Simulation summary

Cs2GeF6 (space group Fm-3m), (110) surface, 9.7 Å film
functional: PBE0@PBE
VBM depth below vacuum: 10.31 eV

SnZnO3 (space group C2/m), (100) slab, 12.6 Å slab
functional: HSE06@PBE
VBM depth below vacuum: 7.61 eV

Al2InAs3 (space group P3m1), (11-20) slab, 4.1 Å slab
functional: DFT-PBEsol
VBM depth below vacuum: 5.49 eV

Li3As (space group Fm-3m), (110) surface, 15.2 Å film
functional: HSE03
VBM depth below vacuum: 4.27 eV